Hf₀.₂₅Zr₀.₇₅O₂ + 6.25 at.% Ba (cation basis), orthorhombic Pbca, antipolar, with 3.12% of O sites empty to balance the dopant charge, stress-free, one quasi-random Zr23Hf7Ba2O62 cell | HSE06 on r2SCAN+rVV10 geometries (remark: not checked against measurements) | highest occupied level relative to that of the polar Pca2_1 phase, aligned at the anions: -0.11 eV | CBO with respect to the polar Pca21 phase, aligned at the anions: 0.03 eV
the gas-phase ligand exchange Sn(CH3)4 + GeH4 → SnH(CH3)3 + GeH3CH3 | r2SCAN-D4//ωB97X-D3(BJ) (remark: not checked against measurements) | activation enthalpy at 298 K relative to the separated reactants on the singlet surface: 266.3 kJ mol⁻¹
fluorinated monoclinic ZrO2(-111), with 18.0 F per nm², etch step HF(g) → F (on 1 Zr) + H (on 1 O), with the surface's Zr-F and Zr-F formed, and O-Zr and Zr-F parted (HF splitting its H-F bond, starting over Zr and O), 1.33 nm² cell | r2SCAN+rVV10 (remark: the saddle covers only a later part of the step; the surface is metastable, as it has a lower form) | Δμ_z per cell (TS − initial surface, z pointing out of the surface): 0.13 e Å
reaction Al(N(CH3)2)3* + ZrCpCl3* → Al(N(CH3)2)3Cl* + ZrCpCl2* on Al-terminated D023-ZrAl3(110) | RPBE//rev-vdW-DF2 (remark: this method puts whole depositions too far uphill) | reaction energy with each species adsorbed separately: -0.04 eV
AuAl2 in Fm-3m, free-standing 1.49 nm thick (110) film, 7 atomic layers, 300 K, current along [001] | PBEsol + non-self-consistent spin-orbit coupling on rescaled r2SCAN geometries (remark: not checked against measurements) | ballistic conductance per unit width for a Fermi level shift of -0.2 eV: 11.0 G₀/nm | ballistic conductance per unit width for a Fermi level shift of -0.1 eV: 10.8 G₀/nm | ballistic conductance per unit width for a Fermi level shift of +0.1 eV: 9.17 G₀/nm | ballistic conductance per unit width for a Fermi level shift of +0.2 eV: 8.24 G₀/nm
the reaction Ir(C2H4)2(acac)* → Ir(C2H4)(acac)* + C2H4* on Ir(211) precovered with 2.2 Si per nm², 1.82 nm² cell, acac: acetylacetonate | optB88-vdW//rev-vdW-DF2 (remark: the same calculation in rev-vdW-DF2 missed its lab check on clean surfaces' barriers; only an estimate, as no saddle converged; the clean surface's value is doubtful; it binds differently on the clean surface) | transition-state destabilisation relative to the clean surface, both energies referenced to the gas (positive = less stable): -0.01 eV
amorphous GaZnO_x (Ga/Zn = 1/5), Zn atom (bonded to 4 O; 3.06 Å from the defect) at interstitial H (charge -1; as H on metal; nearest metals Zn at 1.7 Å, Ga at 1.8 Å, Zn at 2.2 Å, Zn at 3.0 Å and Zn at 3.1 Å) | DFT (r2SCAN) (remark: not checked against measurements; a learned potential made the glass; usually not the lowest form at this charge; without the cell's charged background, about 0.2 eV higher per unit of positive charge; with the core hole its sign may differ) | ΔE_B(Zn 1s, initial state) with respect to the pristine-film Zn average: -0.03 eV | initial-state zinc 1s core-electron binding energy minus that of the same atom without the defect: -0.15 eV
m-HfO₂(1̄11), clean surface, ligand transfer O* + BBr3 → O-BBr2* + Br*, which hands Br to a top Hf atom (originally bonded to 6 O), 1.31 nm² cell | transition-state theory on ωB97M-V//r2SCAN+rVV10 (remark: not checked against measurements; a higher saddle may lie on the way; the saddle covers only a later part of the step) | log10 of the rate constant (s⁻¹) from the adsorbed state at 150 °C: 9.8 | log10 of the rate constant (s⁻¹) from the adsorbed state at 250 °C: 10.3 | log10 of the rate constant (s⁻¹) from the adsorbed state at 350 °C: 10.7
gaseous GaO(OH), name: hydroxooxogallium | binary-encounter-Bethe (BEB) theory on G0W0 levels//ωB97X-D3(BJ) (remark: not checked against measurements) | total EI cross section (100 eV): 6.83 Å² | total EI cross section (200 eV): 5.97 Å² | total EI cross section (500 eV): 3.92 Å² | total EI cross section (1000 eV): 2.52 Å²
BP (F-43m) with S replacing 1.56% of the P atoms (6.7×10²⁰ cm⁻³), periodic array of neutral dopants, at the undoped r2SCAN lattice, no spin-orbit coupling | HSE06 on r2SCAN geometries (remark: not checked against measurements) | free electrons per dopant: 1 | theoretical energy gap of the pure host crystal: 1.963 eV
SiH₂Cl₂* → SiHCl₂* + H* on Si-precovered Co/Si-terminated CoSi(100) (13.7 Si/nm²), 1.17 nm² cell | harmonic transition-state theory on RPBE//rev-vdW-DF2 | log10 of the site-normalized backward rate constant in s⁻¹ at unit coverages, 300 °C: -2.4 | log₁₀ of the surface reaction probability per collision from the gas phase at 300 °C: -10.5
a 2-atom Zn cluster on bare C54-TiSi2(001), lowest form found, including any reaction with the surface | DFT-PBEsol (remark: the same calculation in r2SCAN+rVV10 missed its lab check; may include a change of the surface itself; it reacts with the surface, and a lower structure may well be missing; the thin slab distorts; the surface is metastable, as it has a lower form) | energy gain per atom on clustering of isolated adatoms (positive if clustering is favourable): -0.21 eV
reaction Hf(cyclo[CCHCHCHCH])CpCl2* → HfCpCl2* + cyclo[CCHCHCHCH]* on Si-terminated HfSi(210) (axes b < c < a) | harmonic transition-state theory on r2SCAN+rVV10//rev-vdW-DF2 (remark: the same calculation in rev-vdW-DF2 missed its lab check on barriers; an adsorbate's ring lies on the surface, and has nearly left its metal; no saddle was found on the path) | log10 k_f(200 °C) in s⁻¹: 7.0 | log10 k_f(300 °C) in s⁻¹: 8.2 | log10 k_f(400 °C) in s⁻¹: 9.1
tetragonal SrTiO₃ in I4/mcm, Mg dopant on a Ti site adjacent to an O vacancy (Mg_Ti–V_O), charge +1, spin 1/2, on the O site with 4 Sr and 2 Ti at a mean 2.49 Å, about C1 symmetry, nucleus: O with 2 Ti at 1.87 to 2.07 Å and 3 Sr at 2.60 to 3.04 Å, 2.69 Å from the atom with the most spin | PBEsol on HSE06 geometries (remark: this charge is never the stable one; some of the distortion may be the host's own) | a_iso(¹⁷O): -1.27 MHz | uniaxial hyperfine constant b of the oxygen-17 nucleus (A∥ = a + 2b): -5.33 MHz | eQV_zz/h at the ¹⁷O nucleus: -0.89 MHz | spin-up minus spin-down electron count in the atom's Voronoi cell: 0.032 electrons
amorphous InZnO_x (In/Zn = 1/5), Zn atom (with a share of the trapped electrons; neighbours O at 1.97, 2.03 and 2.10 Å; nearest metal Zn at 2.56 Å; 1.56 Å from the defect) at an O vacancy (charge 0; the missing O was bonded to 4 Zn; nearest metals Zn at 1.6 Å, Zn at 1.7 Å, Zn at 1.8 Å, Zn at 2.5 Å and In at 3.0 Å) | r2SCAN ΔSCF (remark: not checked against measurements; a learned potential made the glass; it may ionize in a larger cell) | E_B(Zn 2p) − ⟨E_B(Zn 2p, defect-free film)⟩: 0.06 eV
amorphous InGaO_x (In/Ga = 3/1), O atom (neighbours In at 2.07 Å (which has 5 O), In at 2.13 Å (6 O), In at 2.14 Å (5 O)), defect-free, quenched sample 8, 1 eV broadening, energy scale calibrated to ZnO's measured peak | r2SCAN with half a core hole (remark: not checked against measurements; a learned potential made the glass) | O K-edge σ_abs at peak 1 of 4: 1.11 Mb | peak absorption cross section at the oxygen K edge (2nd peak out of 4): 0.71 Mb | O K-edge XANES peak cross-section (peak 3 of 4): 0.90 Mb | σ_peak (O K-edge, peak 4 of 4): 0.51 Mb
tetragonal PbTiO₃, Sr dopant on a Ti site (Sr_Ti) | DD-RSH-CAM | E(0/2-) - E_VBM: 0.61 eV | E_CBM - E(0/2-): 3.25 eV
2H-WSe₂, O dopant on a Se site adjacent to a P dopant on a Se site (O_Se–P_Se), 2H polytype, at the measured lattice, charge 0, C1 symmetry, local vibrational mode: the 6th highest of 7, mainly a stretch of W-P | DFT (r2SCAN) | mode kinetic energy fraction on the defect P: 0.87 | squared amplitude of the normalized mass-weighted eigenvector on a W atom 2.42 Å from the defect P: 0.10 | inclination to the c axis of the motion of the phosphorus atom in the defect: 70 deg
As vacancy close to the interface between Al₂O₃ and the As-terminated GaAs(001) surface, 9.4 Å into the GaAs from interface 1, the upper As-terminated (001) face of GaAs against Al2O3, at a site bonded to 4 Ga | hybrid DFT (HSE06) (remark: one site in one model; a metastable level; the defect moves or rebonds away from this site; not converged with the cell's size; this method missed its lab check) | vertical transition level relative to the valence band maximum of GaAs, q = -2 → -3: 1.15 eV | E(q = -3, geometry of q = -2) − E(q = -3, relaxed geometry): 0.45 eV | vertical transition level relative to the valence band maximum of GaAs, q = -3 → -2: 0.53 eV | E(q = -2, geometry of q = -3) − E(q = -2, relaxed geometry): 0.16 eV | 1D configuration coordinate offset ΔQ, charge states -2/-3: 7.2 amu^½ Å
reaction Rh(CH2CHCHCH2)(Cp)* → Rh(CH2CHCHCH)(Cp)* + H* on Rh(111) precovered with 7.6 CO per nm², 1.57 nm² cell | harmonic transition-state theory on r2SCAN+rVV10//rev-vdW-DF2 (remark: the same calculation in rev-vdW-DF2 missed its lab check on clean surfaces' barriers; an adsorbate's ring lies on the surface, and has nearly left its metal; only an estimate, as no saddle converged; the slab's lower magnetic state isn't used; may be too fast, as any rise to the separated fragments isn't counted) | log10 k_f(200 °C) in s⁻¹: 4.2 | log10 k_f(300 °C) in s⁻¹: 5.8 | log10 k_f(400 °C) in s⁻¹: 7.0
GaN, Be dopant on a Ga site adjacent to a N vacancy (Be_Ga–V_N), charge +1, spin 1/2, about C3v symmetry, nucleus: N with 1 Be at 1.71 Å and 3 Ga at 1.94 to 1.97 Å, 3.3 Å from the atom with the most spin, mean of 3 alike | hybrid DFT (HSE06) (remark: this charge is never the stable one) | spin-up minus spin-down p occupation in the atom's PAW sphere: 0.004 electrons
bare amorphous InGaZnO4, C atom (bonded to 3 H and Si; C-Si 1.86 Å; one of 5 alike) of intact adsorbed SiMe3(NHSiMe3), coverage 0.86 per nm² | r2SCAN ΔSCF on r2SCAN+rVV10 geometries (remark: not checked against measurements; one small patch, and a learned potential made the glass; a bond of the surface opens) | core-level C 1s binding-energy shift (relative to C bonded to 3 H and Si in gaseous SiMe3(NHSiMe3)): 0.36 eV
ordered Hf₀.₅Zr₀.₅O₂ in Pc, La dopant on a Zr site adjacent to a Sc dopant on a Hf site (La_Zr–Sc_Hf), an ordered alloy, in its lowest form at each charge | DD-r2SCAN (remark: the pair may not be bound; not checked against measurements) | lowest principal elastic dipole moment at charge -2 and E_F = E_v (positive sign: defect expands the lattice): 14.2 eV | intermediate principal value of the elastic dipole tensor (positive = expansive) for charge state -2, Fermi level at the VBM: 21.2 eV | maximum eigenvalue of the elastic dipole tensor P_ij for q = -2 and E_F = E_VBM (positive = expansive): 28.1 eV
wurtzite AlN in P63mc, Ca on Al's site next to interstitial H, net spin 0 μB at charge 0 and 1 μB at charge -1, in a metastable form at charge -1 | DFT (r2SCAN) (remark: one charge is never the lowest (negative U); one vibration describes it poorly; from an extrapolated curve; such barriers missed their lab check, and real ones can be far lower) | classical e⁻ capture barrier (CCD curve crossing, q_initial = 0): 0.66 eV | non-radiative electron-capture barrier by Marcus theory, starting from charge state 0: 0.62 eV | Marcus barrier for hole capture in charge state -1: 0.46 eV